crystal  case  theory  remark  result
gaseous Ru(EtCp)Me(CO)  name: carbonyl(ethylcyclopentadienyl)(methyl)ruthenium  ωB97M-V//ωB97X-D3(BJ)  -  positive-ion energy change on relaxing from the neutral's geometry -0.47 eV; ΔE_relax (anion, neutral geometry → anion geometry) -0.40 eV
gaseous SeMe(SiH3)  name: methyl(silyl)selenium  ωB97M-V//ωB97X-D3(BJ)  -  positive-ion energy change on relaxing from the neutral's geometry -0.21 eV
gaseous LiBr  name: lithium bromide  ωB97M-V//ωB97X-D3(BJ)  -  positive-ion energy change on relaxing from the neutral's geometry -0.23 eV; ΔE_relax (anion, neutral geometry → anion geometry) -0.04 eV
gaseous MoO(acac)  name: (acetylacetonato)oxomolybdenum  ωB97M-V//ωB97X-D3(BJ)  a ground state's spin is unsure  positive-ion energy change on relaxing from the neutral's geometry -0.08 eV
gaseous RhCp(SMe2)  name: (cyclopentadienyl)(dimethyl sulfide)rhodium  ωB97M-V//ωB97X-D3(BJ)  a ground state's spin is unsure  positive-ion energy change on relaxing from the neutral's geometry -0.29 eV; ΔE_relax (anion, neutral geometry → anion geometry) -0.37 eV
gaseous SiFCl2  name: dichlorofluorosilyl radical  ωB97M-V//ωB97X-D3(BJ)  -  positive-ion energy change on relaxing from the neutral's geometry -1.38 eV; ΔE_relax (anion, neutral geometry → anion geometry) -1.01 eV
gaseous RuCl2(NH2)  name: amidodichlororuthenium  ωB97M-V//ωB97X-D3(BJ)  -  positive-ion energy change on relaxing from the neutral's geometry -0.13 eV
gaseous WCl2Br2  name: dibromodichlorotungsten  ωB97M-V//ωB97X-D3(BJ)  -  positive-ion energy change on relaxing from the neutral's geometry -0.23 eV; ΔE_relax (anion, neutral geometry → anion geometry) -0.70 eV
gaseous ZrCp(NMe2)3  name: (cyclopentadienyl)tris(dimethylamido)zirconium  ωB97M-V//ωB97X-D3(BJ)  -  positive-ion energy change on relaxing from the neutral's geometry -0.49 eV
gaseous Co(SiCl3)(CO)3  name: tricarbonyl(trichlorosilyl)cobalt  ωB97M-V//ωB97X-D3(BJ)  -  positive-ion energy change on relaxing from the neutral's geometry -0.84 eV; ΔE_relax (anion, neutral geometry → anion geometry) -1.72 eV
gaseous SiCl2(CO)  name: carbonyldichlorosilicon  ωB97M-V//ωB97X-D3(BJ)  -  positive-ion energy change on relaxing from the neutral's geometry -0.86 eV; ΔE_relax (anion, neutral geometry → anion geometry) -0.97 eV
gaseous Zn(NEt2)  name: (diethylamido)zinc  ωB97M-V//ωB97X-D3(BJ)  the ion is at best metastable  positive-ion energy change on relaxing from the neutral's geometry -0.21 eV